{"formula": "CaF2", "sg": "Fm-3m", "case": "Pb substituting for Ca, 1 in 16", "xc": "r²SCAN", "substitution energy [eV]": 5.31}
{"formula": "GaAlO2", "sg": "R-3m", "case": "N substituting for O, 1 in 14", "xc": "SevenNet-l3i5+D3(BJ) (machine-learned potential)", "substitution energy [eV]": 3.53}
{"formula": "In5Ga2As7", "sg": "Cm", "case": "Sn on the Ga site (SnGa) (site 1 of 2), 1 in 6", "xc": "r²SCAN+D3(BJ)-ATM", "remark": "doubtful: it includes the strain energy of another functional's geometry", "substitution energy [eV]": 0.78}
{"formula": "Ti4As3", "sg": "I-43d", "case": "Zn on the As site (ZnAs), 1 in 12", "xc": "PET-OMAD-S (machine-learned potential)", "substitution energy [eV]": 1.69}
{"formula": "SrCa8Sb6", "sg": "R-3", "case": "Se on the Sb site (SeSb), 1 in 12", "xc": "SevenNet-l3i5 (machine-learned potential)", "substitution energy [eV]": -1.48}
{"formula": "AlB2-type ZrB2", "case": "Ru on the Zr site (RuZr), 1 in 8", "xc": "r²SCAN+SOC", "substitution energy [eV]": 4.16}
{"formula": "cubic ReO3", "sg": "Pm-3m", "case": "Se substituting for O, 1 in 24", "xc": "SOGGA", "remark": "doubtful: it includes the strain energy of another functional's geometry", "substitution energy [eV]": 4.25}
{"formula": "Sr4YSe5", "sg": "I4/m", "case": "Hf on the Sr site (HfSr), 1 in 16", "xc": "N12", "substitution energy [eV]": 3.09}